{"compound": "Zr₃NbBi(100) slab", "space_group": "C2/m", "system": "film thickness 10.9 Å", "method": "HSEsol", "vacuum work function [eV]": 3.60}
{"compound": "Sb₄Te₃(112̄0) slab", "space_group": "R3̄m", "system": "film thickness 6.5 Å", "method": "HSE06", "vacuum work function [eV]": 4.76}
{"compound": "AuCuSn₂(101̄0) slab", "space_group": "P3̄m1", "system": "film thickness 7.3 Å", "method": "HSEsol", "vacuum work function [eV]": 4.35}
{"compound": "Y3RuGa3Ge2", "space_group": "P-62m", "system": "(10-10) surface, 6.0 Å film", "method": "WC", "vacuum work function [eV]": 3.01}
{"compound": "Rh₂B(001) slab", "space_group": "Pnnm", "system": "film thickness 7.9 Å", "method": "HSE06", "vacuum work function [eV]": 5.08}
{"compound": "TiPdZn₂(110) slab", "space_group": "F4̄3m", "system": "film thickness 10.8 Å", "method": "r2SCAN+SOC", "vacuum work function [eV]": 4.36}
{"compound": "Ca2Pd6Sb", "space_group": "C2/m", "system": "(100) surface, 9.5 Å film", "method": "v2-sregTM", "vacuum work function [eV]": 3.90}
{"compound": "BaLaPd₂P₂(112̄0) slab", "space_group": "P3̄m1", "system": "film thickness 10.5 Å", "method": "r2SCAN+SOC", "vacuum work function [eV]": 3.40}
{"compound": "La3Rh2AgIn3", "space_group": "P-62m", "system": "(10-10) surface, 19.6 Å film", "method": "PBEsol", "vacuum work function [eV]": 2.78}
{"compound": "Ta2WC3", "space_group": "I4/mmm", "system": "(001) surface, 6.6 Å film", "method": "LDA", "vacuum work function [eV]": 4.05}
{"compound": "Mg₃Zn₂In(110) slab", "space_group": "P4/mmm", "system": "film thickness 9.2 Å", "method": "PBEsol", "vacuum work function [eV]": 3.78}
{"compound": "YbPdPb(101̄0) slab", "space_group": "P6̄2m", "system": "film thickness 13.5 Å", "method": "BEEF-vdW", "vacuum work function [eV]": 3.51}
{"compound": "B11 TiAg(101) slab", "space_group": "P4/nmm", "system": "film thickness 8.1 Å", "method": "PBEsol", "vacuum work function [eV]": 4.24}
{"compound": "WNiSi", "system": "slab model of the (001) surface, roughly 10 angstroms thick, using the ordered phase's crystallographic axes, outermost tungsten atoms replaced by molybdenum", "method": "r2SCAN", "vacuum work function [eV]": 4.40}
{"compound": "Pt₂AgB(110) slab", "space_group": "P2₁/m", "system": "film thickness 12.5 Å", "method": "r2SCAN+SOC", "vacuum work function [eV]": 4.96}
{"compound": "La₅AgZn₄", "system": "slab model of the (110) surface, ~8 Å thick, outermost Ag replaced by Cu", "method": "SOGGA", "vacuum work function [eV]": 3.08}
{"compound": "Pt₃Pd₇(100) slab", "space_group": "C2/m", "system": "film thickness 13.7 Å", "method": "MS-PBEl", "vacuum work function [eV]": 4.82}
{"compound": "Ti₃Co₂Cu(112̄0) slab", "space_group": "P3̄m1", "system": "film thickness 8.4 Å", "method": "r2SCAN", "remark": "doubtful", "vacuum work function [eV]": 4.07}
{"compound": "Sc2Al3Ge2", "system": "(100) film, about 10 Å thick (on the ordered crystal's own axes), with Ga for the outermost Al", "method": "HSE06", "vacuum work function [eV]": 4.06}
{"compound": "Sc6NiZn5", "space_group": "Cmmm", "system": "(010) surface, 6.9 Å film", "method": "HSE06", "vacuum work function [eV]": 4.03}
{"compound": "MoVS₄", "space_group": "Cm", "system": "two-dimensional crystal, 2-layer stack", "method": "rVV10", "vacuum work function [eV]": 6.15}
{"compound": "Ti₃InN(100) slab", "space_group": "C2/m", "system": "film thickness 17.7 Å", "method": "r2SCAN+SOC", "vacuum work function [eV]": 3.91}
{"compound": "CuAs₂Se", "space_group": "P3m1", "system": "two-dimensional crystal, 1-layer", "method": "r2SCAN+D3(BJ)", "remark": "doubtful", "vacuum work function [eV]": 4.37}
{"compound": "CoCu₂Al(112̄0) slab", "space_group": "R3m", "system": "film thickness 3.9 Å", "method": "PBEsol", "vacuum work function [eV]": 4.45}
{"compound": "FeSb₂O₆", "system": "slab model of the (100) surface, ~9 Å thick, outermost O replaced by Se", "method": "PBEsol", "vacuum work function [eV]": 5.37}
{"compound": "SrMg2Ag2Sn2", "space_group": "R-3m", "system": "(10-10) surface, 5.4 Å film", "method": "r2SCAN+D3(BJ)", "vacuum work function [eV]": 3.29}
{"compound": "CoTi₂Se₄(001) slab", "space_group": "C2/m", "system": "film thickness 10.7 Å", "method": "r2SCAN", "remark": "doubtful", "vacuum work function [eV]": 5.25}
{"compound": "LaCuIn", "space_group": "P-62m", "system": "(10-10) surface, 19.3 Å film", "method": "r2SCAN+SOC", "vacuum work function [eV]": 2.79}
{"compound": "vanadium(III) sulfide(112̄0) slab", "space_group": "R3̄c", "system": "film thickness 11.2 Å", "method": "PBEsol", "remark": "doubtful", "vacuum work function [eV]": 5.03}
{"compound": "Rh₂In₃(0001) slab", "space_group": "P3̄m1", "system": "film thickness 5.5 Å", "method": "LDA", "vacuum work function [eV]": 4.70}
{"compound": "PtSi", "system": "(110) film, about 8 Å thick", "method": "r2SCAN", "vacuum work function [eV]": 4.84}
{"compound": "PrCu₂Si₂(100) slab", "space_group": "I4/mmm", "system": "film thickness 4.0 Å", "method": "PBEsol", "vacuum work function [eV]": 3.87}